Calculated properties

Crystal, Symmetry, Case, Theory, Remark, Result
monoclinic ordered Si2.5Ge0.5C2, Cm, -, DFT (r2SCAN), -, a 10.77 Å; cell length b 3.173 Å; c 8.002 Å
Hf2MnCo, P4/mmm, "(110) surface, 4.4 Å film", DFT (PBE), doubtful: it includes the strain energy of another functional's geometry, E_surf 2.05 J/m2
trigonal InAlPSb, P3m1, -, r2SCAN0, -, computed largest Eg near the Fermi energy 1.833 eV; computed energy gap between occupied and unoccupied states 1.833 eV
orthorhombic YScIn2N4, Pmm2, -, DFT (r2SCAN), -, E_f -1.01 eV per atom